DFT results

- hydroxylated h-La₂O₃(0001) with 10.0 OH nm⁻², surface O atom (bonded to 3 La, and to Hf of the adsorbate; 0.7 Å below the adsorbate-free surface's top heavy atom) beside intact adsorbed HfCl4, adsorbate coverage of 0.83 per nm²: r²SCAN+rVV10 (remark: one of several forms of this termination; the surface is metastable, as it has a lower form; a bond of the surface opens) shortest O–La bond length 2.52 angstrom, largest bond length d(O–La) 2.69 angstrom, O–Hf(ads) bond length 1.97 angstrom